C7H5As (Pc)
functional: DFT-LDA
calculated direct band gap: 2.892 eV

monoclinic Sr2AlNbO6 (C2/m, #12)
functional: r2SCAN meta-GGA
calculated direct band gap: 3.571 eV

tetragonal PbBi2Ta2O9
functional: DFT-LDA
calculated direct band gap: 2.614 eV

Pb5S2Se2Te (C2/m), -2.25% uniaxial strain along [010]
functional: GGA-PBEsol
remark: doubtful: the gap is so narrow that the bands may be crossed or inverted
calculated direct band gap: 0.049 eV